{"compound": "wurtzite AlN", "space_group": "P63mc", "system": "Zn on Al's site next to a vacancy of N, charge -1, spin 1/2, about Cs symmetry", "method": "HSE06 hybrid DFT", "total spin-up minus spin-down population of the Al atoms [electrons]": 0.63, "total spin-up minus spin-down population of the N atoms [electrons]": 0.28, "total spin-up minus spin-down population of the Zn atoms [electrons]": 0.08}
{"compound": "α-Al2O3", "system": "Y_Al-Y_Al associate, Q = +2, S = 1, ~C1", "method": "r²SCAN on HSE06 geometries", "total spin-up minus spin-down population of the Al atoms [electrons]": -0.04, "total spin-up minus spin-down population of the O atoms [electrons]": 2.02, "total spin-up minus spin-down population of the Y atoms [electrons]": 0.01}
{"compound": "4H-SiC", "system": "Al_Si-Mg_Si associate, 4H, charge state 0, S = 3/2, hexagonal and quasi-cubic Si sites, approximately Cs symmetry", "method": "r²SCAN on HSE06 geometries", "total spin-up minus spin-down population of the Al atoms [electrons]": 0.01, "total spin-up minus spin-down population of the C atoms [electrons]": 2.78, "total spin-up minus spin-down population of the Mg atoms [electrons]": 0.15, "total spin-up minus spin-down population of the Si atoms [electrons]": 0.06}
{"compound": "ZrHfO4", "space_group": "#7", "system": "Al_Zr-F_O associate, spin-1/2 center of approximate C1 symmetry in the -1 charge state, on the O site bonded to 1 Hf and 2 Zr (mean bond length 2.11 Å), polar o-phase, Hf and Zr ordered on alternate (001) planes", "method": "DD-PBE0 on HSE06 geometries", "total spin-up minus spin-down population of the Al atoms [electrons]": 0.00, "total spin-up minus spin-down population of the F atoms [electrons]": 0.05, "total spin-up minus spin-down population of the Hf atoms [electrons]": 0.16, "total spin-up minus spin-down population of the O atoms [electrons]": 0.27, "total spin-up minus spin-down population of the Zr atoms [electrons]": 0.52}